compound & symmetry & system & measured & theory & result \\
\hline
CaCu5 & F-43m & - & - & PBE & calculated band gap 0.0 eV \\
Al2AsP & R3m, rhombohedral & under biaxial strain of +1.2% in the (0001) plane & - & PET-OMat-S (machine-learned potential) & energy relative to the unstrained cell 3.272 meV/atom; mean in-plane stress, positive in tension 1.926 GPa \\
zinc blende cuprous bromide & - & - & C11 = 43.5 GPa, C12 = 34.9 GPa, C44 = 14.7 GPa & SevenNet-0 (machine-learned potential) & shear modulus (Hill average) 8.13 GPa; Young's modulus (Hill average) 23.22 GPa; elastic constant C11 57.08 GPa; elastic constant C12 50.98 GPa; elastic constant C44 15.30 GPa; Poisson's ratio (Hill average) 0.427 \\
β-YDS & C2/m, monoclinic & +0.5% [010] uniaxial strain & - & MACE-MPA-0 (machine-learned potential) & energy relative to the unstrained cell 0.104 meV/atom; uniaxial stress, positive in tension 0.497 GPa \\